| crystal | symmetry | case | method | remark | result | observed |
|---|---|---|---|---|---|---|
| Cu2HgSnSSe3 | Cm | Bi_Se center (site 1 of 2), 1/12 substitution | r²SCAN+rVV10 | doubtful: it includes the strain energy of another functional's geometry | ΔE_sub 1.42 eV | - |
| Ba3Be3AsP2H3 | R3 | - | SevenNet-l3i5 (machine-learned potential) | - | isotropic shear modulus μ (Hill approximation) 29.39 GPa; VRH Young's modulus 76.52 GPa; highest phonon frequency at q = 0 for the cell used in the calculation 1494 cm-1; energy relative to the composition-weighted average of BaBePH and BaBeAsH in their P3m1 forms -1.424 meV atom⁻¹; νH 0.302; longitudinal sound velocity vl (polycrystalline) 4.848 km/s | - |
| BaCuGe3 | I4mm | K_Ba center, 1/5 substitution | DFT-r2SCAN | - | cell parameter a 4.508 angstrom; length of lattice vector c 10.32 angstrom; mean dopant–neighbour distance over the 18 closest atoms 3.468 angstrom; per-atom volume change ΔV/V0 -0.966 % | - |
| GaSiO3 | P-31m | - | RPA@r²SCAN | - | formation enthalpy -2.51 eV per atom | - |
| Ga3AlN4 | Pmm2 | - | DFT-HSE06 | - | computed max. energy gap near EF 3.545 eV; computed HOMO-LUMO energy gap ΔEHL 3.545 eV | Al0.25Ga0.75N (alloy, amorphous): optical gap = 4.1 eV (film, from transmission cutoff near 300 nm, UV-visible transmission) |
| W2V2S5Te3 | Pm | - | rev-vdW-DF2 | - | electronic density of states near the Fermi level (within about 0.4 eV) 0.579 states/eV per atom | - |
| Zn2SeTe | Cm | neutral V_Te center (site 1 of 3), relative to the pure elements, supercell of 36 atoms | DFT-HSE06 | doubtful: it includes the strain energy of another functional's geometry | formation enthalpy 2.91 eV | - |
| (11-20)-oriented CsCoF3 surface | P63/mmc | 9.3 Å slab | DFT-HSE06 | - | computed electronic band gap 3.99 eV | - |
| BaCaZn | - | (110)-oriented film, film thickness ~11 Å | optPBE-vdW | - | electronic density of states near the Fermi level (within about 0.2 eV) 1.130 states/eV per atom | - |
| SrNi4O8 | R-3m | Ge substituting for O (site 2 of 2), 1 in 16 | DFT-HSE06 | doubtful: it includes the strain energy of another functional's geometry | ΔE_sub -1.85 eV | - |
| LuH2Br | - | neutral V_H center (10-fold site) in a sheet, simulation box of 32 atoms | DFT-PBEsol | doubtful | work function φ 4.06 eV | - |
| In2Ga2Al3As7 | Cm | Sb_As center (site 3 of 4), 1/14 substitution | mBEEF | - | computed max. energy gap near EF 0.878 eV; computed HOMO-LUMO energy gap ΔEHL 0.878 eV | - |
| Ni2AuSn2 | P3m1 | neutral V_Au center, relative to the pure elements, supercell of 30 atoms | DFT-HSE06 | doubtful: it includes the strain energy of another functional's geometry | formation enthalpy 1.05 eV | - |
| Pd7InSb2As2 | C2/m | - | DFT-PBEsol | doubtful: it relaxed to a cell whose proportions differ from the given one's by over 8% | electronic density of states near the Fermi level (within about 0.4 eV) 0.343 states/eV per atom | - |
| K2MgGeS4 | C2 | (100) surface, 7.1 Å film | DFT-PBEsol | - | surface energy γ 0.14 J/m^2 | - |
| NbTeS | P2/m | - | DFT (LDA) | doubtful: it includes the strain energy of another functional's geometry | energy relative to the composition-weighted average of NbTe2 and NbS2 in their P-3m1 forms -10.90 meV atom⁻¹ | - |